Simulation summary

low-density non-crystalline InGaZnO4 (mass density 5.53 g/cm³), In atom (bonded to 4 O and 1 H; to 4 O without the defect; 1.85 Å from the defect) at interstitial H (charge -1; as H on metal; nearest metals Zn at 1.7 Å, In at 1.9 Å, Ga at 3.1 Å, Ga at 3.4 Å and Zn at 3.4 Å)
functional: LAK on r2SCAN geometries
remark: such values missed their lab check, which had only other elements; a learned potential made the glass; usually not the lowest form at this charge
C_Q (e²qQ/h) of ¹¹⁵In: 133 MHz